Simulation summary

DFT-r2SCAN gives Zr2SnSiTe2 (space group #115) an unscreened Drude plasma energy of 1.91 eV, a minimum unscreened ħω_p over polarizations of 1.02 eV, an energy of the lowest-lying plasmon of 17.36 eV, a solar absorptance of an opaque sample of 52 %, a daylight transmittance of a 10 nm film of 22 % and a spectral width of the hyperbolic regime of 0.20 eV.
r²SCAN+rVV10 gives Rb2MnPu2Se6 (space group #12) a magnetic moment of 1.2 μB/atom.
r²SCAN shifted to the HSE06 gap predicts that BaSrSi4O4N4 (space group #1) has a principal refractive index at 589 nm (26° from a) of 1.81, a n(589 nm) at 39° from the b axis of 1.84 and a refractive index at 589 nm at 45° to the c axis of 1.84.
DFT-r2SCAN gives V6CrGa (space group #200) a nearest-neighbour spacing d(V–V) of 2.30 Å, a nearest-neighbour V–Cr distance of 2.63 Å and a nearest-neighbour V–Ga distance of 2.66 Å.
DFT-r2SCAN gives CuNiS2 (space group #31) a formation energy per atom of -0.4 eV atom⁻¹.
DFT-r2SCAN predicts that Zr2FeAg (space group P4/mmm) has a N_4d(EF) of Zr in states/(eV·Zr atom) of 0.99, a N_3d(EF) of Fe in states/(eV·Fe atom) of 0.58 and a N_4d(EF) of Ag in states/(eV·Ag atom) of 0.093.
r²SCAN with spin–orbit coupling gives Hf2ZrPd4Sb4 (space group I-42m) a spin-orbit splitting energy Δ0 of the valence band of 0.079 eV, an energy separation of the spin-split valence bands of 0.00 meV, a spin-splitting coefficient αVB of 0.16 eV Å, a magnitude of the conduction-band spin splitting of 12 meV and a k-linear conduction-band spin-splitting coefficient of 0.29 eV Å.
r²SCAN+U predicts that CsNiAsF6 (space group #5) has a computed band-gap energy of 4.0 eV.